Computed values

## amorphous InGaZnO4, In atom (with a share of the trapped electrons; neighbours O at 2.13, 2.15 and 2.18 Å; nearest metal Ga at 2.95 Å; 4.61 Å from the defect) at interstitial H (charge -1; as a hydroxyl; nearest metals Ga at 2.2 Å, Ga at 2.5 Å, Ga at 2.7 Å, Zn at 2.8 Å and In at 3.0 Å)
LAK on r²SCAN geometries results
remark: such values missed their lab check, which had only other elements; a learned potential made the glass; metals trap two of the electrons, and in HSE06 such forms are almost never as stable as charge +1; includes a lasting rearrangement of the glass
QCC C_Q for In-115: 305 MHz
electric field gradient asymmetry parameter: 0.85

## amorphous indium gallium zinc oxide with an atomic ratio of In:Ga:Zn = 3:1:1, In atom (bonded to 6 O; to 5 O without the defect; 3.35 Å from the defect) at an O vacancy holding one H (charge +1; as H on metal; the missing O was bonded to 2 In and 1 Zn; nearest metals In at 1.8 Å, Zn at 1.9 Å, In at 2.1 Å, In at 3.3 Å and Zn at 3.4 Å)
LAK on r²SCAN geometries results
remark: such values missed their lab check, which had only other elements; a learned potential made the glass; includes a lasting rearrangement of the glass; the sign means little, as η is near 1
QCC C_Q for In-115: 181 MHz

## amorphous In-Zn oxide (In:Zn = 1:1), In atom (bonded to 6 O; 3.36 Å from the defect) at an O vacancy holding two H (charge +2; as one H on metal and a hydroxyl; the missing O was bonded to 2 In and 1 Zn; nearest metals Zn at 1.9 Å, In at 2.0 Å, In at 2.3 Å, In at 3.2 Å and In at 3.4 Å)
LAK on r²SCAN geometries results
remark: such values missed their lab check, which had only other elements; a learned potential made the glass
QCC C_Q for In-115: -136 MHz

## amorphous indium gallium zinc oxide with an atomic ratio of In:Ga:Zn = 10:1:1, In atom (with a share of the trapped electrons; neighbours O at 2.07, 2.16, 2.25 and 2.55 Å; nearest metal Ga at 2.57 Å; 5.26 Å from the defect) at interstitial H (charge -1; as a hydroxyl; nearest metals In at 2.6 Å, Ga at 2.7 Å, In at 2.7 Å, In at 3.1 Å and Zn at 3.2 Å)
HSE06 on r²SCAN geometries results
remark: such values missed their lab check, which had only other elements; a learned potential made the glass; metals trap two of the electrons, and in HSE06 such forms are almost never as stable as charge +1; includes a lasting rearrangement of the glass
QCC C_Q for In-115: -385 MHz
electric field gradient asymmetry parameter: 0.49

## amorphous indium gallium zinc oxide with an atomic ratio of In:Ga:Zn = 5:1:6, In atom (bonded to 5 O; 3.55 Å from the defect) at an O vacancy holding two H (charge 0; as two H on metals; the missing O was bonded to 1 In, 1 Ga and 1 Zn; nearest metals Zn at 1.9 Å, Ga at 1.9 Å, In at 2.3 Å, Zn at 3.4 Å and Zn at 3.5 Å)
r2SCAN results
remark: such values missed their lab check, which had only other elements; a learned potential made the glass
QCC C_Q for In-115: 130 MHz
electric field gradient asymmetry parameter: 0.86

## amorphous indium gallium zinc oxide with an atomic ratio of In:Ga:Zn = 2:1:1, In atom (bonded to 5 O; 3.51 Å from the defect) at an O vacancy (charge 0; the missing O was bonded to 2 In and 2 Zn; nearest metals Zn at 1.6 Å, In at 1.9 Å, In at 2.2 Å, Zn at 2.4 Å and In at 3.5 Å)
HSE06 on r²SCAN geometries results
remark: such values missed their lab check, which had only other elements; a learned potential made the glass
QCC C_Q for In-115: -196 MHz

## amorphous In2O3, In atom (bonded to 5 O; 2.42 Å from the defect) at interstitial H (charge -1; as a hydroxyl; nearest metals In at 2.2 Å, In at 2.4 Å, In at 2.5 Å, In at 3.0 Å and In at 3.4 Å)
LAK on r²SCAN geometries results
remark: such values missed their lab check, which had only other elements; a learned potential made the glass; it may ionize in a larger cell; metals trap two of the electrons, and in HSE06 such forms are almost never as stable as charge +1
QCC C_Q for In-115: -245 MHz

## amorphous In-Ga-Zn oxide (In:Ga:Zn = 4:1:1), In atom (bonded to 6 O at 2.14 to 2.30 Å) (the higher in coupling of 2 such), defect-free, quenched sample 4
r2SCAN results
remark: such values missed their lab check, which had only other elements; a learned potential made the glass
QCC C_Q for In-115: 94 MHz
electric field gradient asymmetry parameter: 0.58

## amorphous In-Ga-Zn oxide (In:Ga:Zn = 3:1:2), In atom (neighbours O at 2.09, 2.11, 2.12, 2.15 and 2.20 Å; nearest metal Zn at 3.01 Å; 2.45 Å from the defect) at an O vacancy (charge +2; the missing O was bonded to 2 In and 1 Ga; nearest metals In at 2.2 Å, In at 2.5 Å, Ga at 3.0 Å, Ga at 3.1 Å and In at 3.3 Å)
LAK on r²SCAN geometries results
remark: such values missed their lab check, which had only other elements; a learned potential made the glass; includes a lasting rearrangement of the glass
QCC C_Q for In-115: 278 MHz
electric field gradient asymmetry parameter: 0.74

## amorphous In-Ga oxide (In:Ga = 1:1), In atom (bonded to 4 O; to 5 O without the defect; 2.51 Å from the defect) at an O vacancy holding one H (charge +1; as H on metal; the missing O was bonded to 4 In; nearest metals In at 2.2 Å, In at 2.3 Å, In at 2.4 Å, In at 2.5 Å and In at 3.7 Å)
HSE06 on r²SCAN geometries results
remark: such values missed their lab check, which had only other elements; a learned potential made the glass
QCC C_Q for In-115: 392 MHz

## amorphous indium gallium zinc oxide with an atomic ratio of In:Ga:Zn = 5:1:3, In atom (bonded to 6 O at 2.12 to 2.34 Å), pristine, quenched model 1
r2SCAN results
remark: such values missed their lab check, which had only other elements; a learned potential made the glass
QCC C_Q for In-115: -109 MHz
electric field gradient asymmetry parameter: 0.19

## amorphous indium gallium zinc oxide with an atomic ratio of In:Ga:Zn = 3:2:1, In atom (bonded to 5 O; 3.83 Å from the defect) at an O vacancy (charge +2; the missing O was bonded to 3 In and 1 Ga; nearest metals Ga at 2.1 Å, In at 2.3 Å, In at 2.4 Å, In at 2.8 Å and Zn at 2.9 Å)
HSE06 on r²SCAN geometries results
remark: such values missed their lab check, which had only other elements; a learned potential made the glass; includes a lasting rearrangement of the glass
QCC C_Q for In-115: -210 MHz

## amorphous In-Ga-Zn oxide (In:Ga:Zn = 4:2:3), In atom (bonded to 5 O; 3.75 Å from the defect) at an O vacancy (charge 0; the missing O was bonded to 2 In and 2 Ga; nearest metals Ga at 1.5 Å, Ga at 1.9 Å, In at 2.4 Å, In at 2.5 Å and Zn at 3.5 Å)
HSE06 on r²SCAN geometries results
remark: such values missed their lab check, which had only other elements; a learned potential made the glass; it may ionize in a larger cell
QCC C_Q for In-115: -175 MHz

## In-Ga-O in the amorphous phase (In:Ga at. ratio 3:1), In atom (bonded to 6 O at 2.07 to 2.35 Å), pristine, quenched model 4
HSE06 on r²SCAN geometries results
remark: such values missed their lab check, which had only other elements; a learned potential made the glass
QCC C_Q for In-115: 74 MHz

## In-Zn-O in the amorphous phase (In:Zn at. ratio 1:2), In atom (bonded to 6 O; 3.48 Å from the defect) at an O vacancy (charge +2; the missing O was bonded to 4 In; nearest metals In at 2.4 Å, In at 2.4 Å, In at 2.5 Å, In at 2.7 Å and Zn at 3.0 Å)
r2SCAN results
remark: such values missed their lab check, which had only other elements; a learned potential made the glass; the structure isn't a minimum in HSE06
QCC C_Q for In-115: 239 MHz
electric field gradient asymmetry parameter: 0.84

## amorphous indium gallium zinc oxide with an atomic ratio of In:Ga:Zn = 2:2:1, In atom (bonded to 6 O; 3.43 Å from the defect) at interstitial H (charge +1; as a hydroxyl; nearest metals In at 2.6 Å, Ga at 2.6 Å, In at 2.7 Å, Ga at 2.7 Å and Ga at 3.0 Å)
r2SCAN results
remark: such values missed their lab check, which had only other elements; a learned potential made the glass
QCC C_Q for In-115: -140 MHz
electric field gradient asymmetry parameter: 0.56